vdW-DF2 predicts that the bismuth gallium oxide BiGaO3 (space group P6_3/mmc) has a volume of 15.1 Å³ per atom.